{"compound": "rupture of the Si–N linkage upon OH⁻ attack on Si(NH2)2F–NHSiH3 (a molecular model of silicon nitride) in aqueous media", "system": "associative alternative to the lowest reaction path identified, at 1 M etchant with 2 more explicit waters", "method": "ωB97M-V/SMD//B3LYP-D4", "remark": "this method missed its lab check; ωB97M-V's Si-N barriers are far below those from measured etch rates", "maximum Gibbs energy rise from the reactants or any minimum to a later transition state at 25 °C [kJ mol⁻¹]": 49.4}
{"compound": "hydrolysis of the Si-Si bond in SiH(SiH3)2-SiH3 (a cluster model of silicon) in aqueous solution", "system": "direct mechanism in pure water, no adduct, 3 extra explicit H2O, alternative to the lowest-energy path found", "method": "ωB97M-V/SMD//B3LYP-D4", "remark": "this method missed its lab check", "maximum Gibbs energy rise from the reactants or any minimum to a later transition state at 25 °C [kJ mol⁻¹]": 141.4}
{"compound": "aqueous cleavage of the In-O bond of In(OH)2(H2O)-OSn(OH)3 (a cluster model of an oxide of In, Ga, Zn or Sn, such as IGZO or ITO) by HF with H3O⁺", "system": "pathway with the new ligand coordinating to the metal first, 3 additional explicit waters, preformed etchant complex at 1 mol/L", "method": "ωB97M-V/C-PCM//B3LYP-D4", "remark": "this method missed its lab check; the metal has fewer neighbors than in many solids, so may react far more easily than its film; the metal may hold too few waters; ωB97M-V's barriers on metals are below measured ones; forms with a further bridge, which can be much lower, were left out", "maximum Gibbs energy rise from the reactants or any minimum to a later transition state at 25 °C [kJ mol⁻¹]": 71.1, "base-10 logarithm of the per-bond Eyring rate in s⁻¹ at 25 °C and a pre-associated etchant concentration of 1 mol L⁻¹": 0.3}
{"compound": "water attack facilitated by H3PO4(aq) on the SiN_x model cluster Si(NHSiH3)2F-NHSiH3 with rupture of the Si–N bond", "system": "microsolvated by 3 extra waters, 1 mol/L etchant, associative route", "method": "ωB97M-V/C-PCM//B3LYP-D4", "remark": "this method missed its lab check; ωB97M-V's Si-N barriers are far below those from measured etch rates", "ΔG‡ at 25 °C (maximum rise in G from the reactants or any prior on- or off-path minimum) [kJ mol⁻¹]": 66.4, "log10 of the Eyring rate constant per bond (s⁻¹) at 25 °C and 1 M etchant": 1.2}
{"compound": "the aqueous cleavage of the Si-O bond of Si(OH)2F-OSiH3 (a cluster model of SiO2) by HO2⁻ (keeping its O-O bond)", "system": "3 further explicit waters, etchant at 1 mol/L, associative path", "method": "r²SCAN-D4/SMD//B3LYP-D4", "remark": "this method missed its lab check", "maximum Gibbs energy rise from the reactants or any minimum to a later transition state at 25 °C [kJ mol⁻¹]": 61.8, "log10 of the Eyring rate constant per bond (s⁻¹) at 25 °C and 1 M etchant": 2.0}
{"compound": "aqueous Si(OSiH3)F2-OSiH3 + HF reaction (Si–O cleavage, SiO2 cluster model)", "system": "associative alternative to the lowest reaction path identified, at 1 M etchant with 3 more explicit waters", "method": "LC-ωPBE-D3(BJ)/SMD//B3LYP-D4", "remark": "this method missed its lab check", "maximum Gibbs energy rise from the reactants or any minimum to a later transition state at 25 °C [kJ mol⁻¹]": 59.1}
{"compound": "aqueous-phase oxidation of GeH2(OH)-SiH3 (a model cluster for SiGe) with H2O2 at the Ge-Si bond", "system": "1 M etchant, +3 explicit H2O, multi-step oxidation", "method": "ωB97M-V/SMD//B3LYP-D4", "remark": "this method missed its lab check; ωB97M-V's barriers for Ge and SiGe are far above those from measured etch rates", "maximum Gibbs energy rise from the reactants or any minimum to a later transition state at 25 °C [kJ mol⁻¹]": 95.7, "log10 of the Eyring rate constant per bond (s⁻¹) at 25 °C and 1 M etchant": -4.0, "log k_2 (Eyring, per bond, k_2 in M⁻¹ s⁻¹, 25 °C, infinite dilution)": -4.0}
{"compound": "reaction in which OH⁻, accompanied by N(CH3)4⁺, splits the Si–N bond of the silicon nitride model fragment SiF3-N(SiH3)2 in an aqueous medium", "system": "microsolvated by 3 additional H2O, c(preassociated etchant) = 1 mol/L, competing associative path, not the lowest path found", "method": "LC-ωPBE-D3(BJ)/SMD//B3LYP-D4", "remark": "this method missed its lab check; rough, as a constrained structure stands in for a saddle; ωB97M-V's Si-N barriers are far below those from measured etch rates", "maximum Gibbs energy rise from the reactants or any minimum to a later transition state at 25 °C [kJ mol⁻¹]": 83.4}
{"compound": "the aqueous cleavage of the B-O bond of B(OH)2-OB(OH)2 (a cluster model of B2O3) by HF with H3O⁺", "system": "3 further explicit waters, etchant at 1 mol/L, its parts already together, associative path", "method": "ωB97M-V/SMD//B3LYP-D4", "remark": "this method missed its lab check", "maximum Gibbs energy rise from the reactants or any minimum to a later transition state at 25 °C [kJ mol⁻¹]": 50.2, "base-10 logarithm of the per-bond Eyring rate in s⁻¹ at 25 °C and a pre-associated etchant concentration of 1 mol L⁻¹": 4.0}
{"compound": "the aqueous cleavage of the Si-Cl bond of Si(OSiH3)2(OH)-Cl (a cluster model of SiO2 with leftover Cl) by F⁻", "system": "3 further explicit waters, etchant at 1 mol/L, an alternative to the lowest path found, direct path with no adduct", "method": "DLPNO-CCSD(T)/CBS//B3LYP-D4 plus ωB97M-V/SMD solvation", "remark": "this method missed its lab check", "maximum Gibbs energy rise from the reactants or any minimum to a later transition state at 25 °C [kJ mol⁻¹]": 45.9}
{"compound": "wet-etch step in which aqueous HF2⁻ cleaves Si(OH)F2-H at the Si-H bond", "system": "associative alternative to the lowest reaction path identified, at 1 M etchant with 3 more explicit waters", "method": "ωB97M-V/C-PCM//B3LYP-D4", "remark": "this method missed its lab check", "maximum Gibbs energy rise from the reactants or any minimum to a later transition state at 25 °C [kJ mol⁻¹]": 62.1}
{"compound": "SiON wet-etch step in which HF2⁻ cleaves the Si-N bond of the model cluster Si(OSiH3)3-NHSiH3 in water", "system": "microsolvated by 3 extra waters, 1 mol/L etchant, associative route", "method": "r²SCAN-D4/SMD//B3LYP-D4", "remark": "this method missed its lab check; ωB97M-V's Si-N barriers are far below those from measured etch rates", "maximum Gibbs energy rise from the reactants or any minimum to a later transition state at 25 °C [kJ mol⁻¹]": 40.1, "log10 of the Eyring rate constant per bond (s⁻¹) at 25 °C and 1 M etchant": 5.8}
{"compound": "aqueous cleavage of the Si-Si bond of SiH2-SiH2 in the ring SiH2(SiH2)3 (a cluster model of amorphous silicon) by F⁻", "system": "microsolvated by 3 extra waters, 1 mol/L etchant, associative route", "method": "ωB97M-V/SMD//B3LYP-D4", "remark": "this method missed its lab check", "maximum Gibbs energy rise from the reactants or any minimum to a later transition state at 25 °C [kJ mol⁻¹]": 49.8, "log10 of the Eyring rate constant per bond (s⁻¹) at 25 °C and 1 M etchant": 4.1, "log k_2 (Eyring, per bond, k_2 in M⁻¹ s⁻¹, 25 °C, infinite dilution)": 4.1}
{"compound": "cleavage of the Si–O bond in the Hf silicate model cluster Si(OH)3-OHf(OH)3 by aqueous HF", "system": "microsolvated by 3 extra waters, 1 mol/L etchant, associative route", "method": "r²SCAN-D4/SMD//B3LYP-D4", "remark": "this method missed its lab check; the metal has fewer neighbors than in many solids, so may react far more easily than its film; the metal may hold too few waters; forms with a further bridge, which can be much lower, were left out", "maximum Gibbs energy rise from the reactants or any minimum to a later transition state at 25 °C [kJ mol⁻¹]": 53.7, "log10 of the Eyring rate constant per bond (s⁻¹) at 25 °C and 1 M etchant": 3.4}
{"compound": "aqueous cleavage of the Si-O bond of SiF3-OSi(OH)3 (a cluster model of SiO2) by water (helped by NH4⁺)", "system": "microsolvated by 3 extra waters, 1 mol/L etchant, associative route", "method": "PBE0-D3(BJ)/SMD//B3LYP-D4", "remark": "this method missed its lab check", "maximum Gibbs energy rise from the reactants or any minimum to a later transition state at 25 °C [kJ mol⁻¹]": 41.7, "log10 of the Eyring rate constant per bond (s⁻¹) at 25 °C and 1 M etchant": 5.5}
{"compound": "reaction of the OH⁻ anion with Y(OH)2(H2O)–OY(OH)2(H2O) (model compound for Y2O3) that cleaves the Y–O linkage in water", "system": "3 additional explicit water molecules, 1 M etchant, hydrolysis", "method": "LC-ωPBE-D3(BJ)/SMD//B3LYP-D4", "remark": "this method missed its lab check; the metal has fewer neighbors than in many solids, so may react far more easily than its film; the metal may hold too few waters; ωB97M-V's barriers on metals are below measured ones; forms with a further bridge, which can be much lower, were left out", "maximum Gibbs energy rise from the reactants or any minimum to a later transition state at 25 °C [kJ mol⁻¹]": 31.5, "log10 of the Eyring rate constant per bond (s⁻¹) at 25 °C and 1 M etchant": 7.3}
{"compound": "wet-etch step in which aqueous OH⁻ cleaves Si(OH)3-Cl at the Si-Cl bond", "system": "extra explicit H2O: 3, etchant: 1 mol/L, pathway: direct, no adduct", "method": "DLPNO-CCSD(T)/CBS//B3LYP-D4 plus ωB97M-V/SMD solvation", "remark": "this method missed its lab check", "maximum Gibbs energy rise from the reactants or any minimum to a later transition state at 25 °C [kJ mol⁻¹]": 40.9, "log10 of the Eyring rate constant per bond (s⁻¹) at 25 °C and 1 M etchant": 5.6}
{"compound": "the aqueous cleavage of the Si-Sn bond of SiF3-SnH3 (a cluster model of SiGeSn) by HF2⁻", "system": "3 further explicit waters, etchant at 1 mol/L, an alternative to the lowest path found, associative path", "method": "ωB97M-V/SMD//B3LYP-D4", "remark": "this method missed its lab check; rough, as a constrained structure stands in for a saddle", "maximum Gibbs energy rise from the reactants or any minimum to a later transition state at 25 °C [kJ mol⁻¹]": 24.8}
{"compound": "aqueous Sn(OH)3-OSn(OH)3 + HBr reaction (Sn–O cleavage, SnO2 cluster model)", "system": "pathway with the new ligand coordinating to the metal first, 3 additional explicit waters, preformed etchant complex at 1 mol/L", "method": "r²SCAN-D4/SMD//B3LYP-D4", "remark": "this method missed its lab check; the metal has fewer neighbors than in many solids, so may react far more easily than its film; the metal may hold too few waters; ωB97M-V's barriers on metals are below measured ones; forms with a further bridge, which can be much lower, were left out", "maximum Gibbs energy rise from the reactants or any minimum to a later transition state at 25 °C [kJ mol⁻¹]": 47.7, "base-10 logarithm of the per-bond Eyring rate in s⁻¹ at 25 °C and a pre-associated etchant concentration of 1 mol L⁻¹": 4.4}
{"compound": "the aqueous cleavage of the Si-O bond of Si(CH2NH2)(OH)2-OSiH3 (a cluster model of a low-k film or a silane's monolayer) by OH⁻", "system": "3 further explicit waters, etchant at 1 mol/L, an alternative to the lowest path found, associative path", "method": "PBE0-D3(BJ)/SMD//B3LYP-D4", "remark": "this method missed its lab check", "maximum Gibbs energy rise from the reactants or any minimum to a later transition state at 25 °C [kJ mol⁻¹]": 73.0}
{"compound": "aqueous cleavage of the Si-Cl bond of Si(SiH3)3-Cl (a cluster model of silicon after a halogen's etch) by HO2⁻ (keeping its O-O bond)", "system": "associative alternative to the lowest reaction path identified, at 1 M etchant with 3 more explicit waters", "method": "ωB97M-V/SMD//B3LYP-D4", "remark": "this method missed its lab check; rough, as a constrained structure stands in for a saddle", "maximum Gibbs energy rise from the reactants or any minimum to a later transition state at 25 °C [kJ mol⁻¹]": 39.8}
{"compound": "the aqueous cleavage of the Ga-P bond of GaCl2(H2O)-PH2 (a cluster model of GaP) by acid hydrolysis with H3O⁺", "system": "3 further explicit waters, etchant at 1 mol/L, hydrolysis", "method": "PBE0-D3(BJ)/SMD//B3LYP-D4", "remark": "this method missed its lab check; the metal has fewer neighbors than in many solids, so may react far more easily than its film; the metal may hold too few waters; ωB97M-V's barriers on metals are below measured ones", "maximum Gibbs energy rise from the reactants or any minimum to a later transition state at 25 °C [kJ mol⁻¹]": 44.5, "log10 of the Eyring rate constant per bond (s⁻¹) at 25 °C and 1 M etchant": 5.0}
{"compound": "aqueous cleavage of the Si-Si bond of Si(BH3⁻)(SiH3)(OH)-SiH3 (a cluster model of silicon with boron) by F⁻", "system": "extra explicit H2O: 3, etchant: 1 mol/L, pathway: direct, no adduct", "method": "DLPNO-CCSD(T)/CBS//B3LYP-D4 plus ωB97M-V/SMD solvation", "remark": "this method missed its lab check; continuum solvation is poor at so high a charge", "maximum Gibbs energy rise from the reactants or any minimum to a later transition state at 25 °C [kJ mol⁻¹]": 89.1, "log10 of the Eyring rate constant per bond (s⁻¹) at 25 °C and 1 M etchant": -2.8}
{"compound": "H3PO4 attack on SiH3–OSiH3 (molecular model of hydridosilsesquioxane) in water with cleavage of the Si–O bond", "system": "extra explicit H2O: 3, etchant: 1 mol/L, pathway: direct, no adduct", "method": "ωB97M-V/SMD//B3LYP-D4", "remark": "this method missed its lab check; a lower path may exist", "maximum Gibbs energy rise from the reactants or any minimum to a later transition state at 25 °C [kJ mol⁻¹]": 62.3, "log10 of the Eyring rate constant per bond (s⁻¹) at 25 °C and 1 M etchant": 1.9, "log k_2 (Eyring, per bond, k_2 in M⁻¹ s⁻¹, 25 °C, infinite dilution)": 1.9}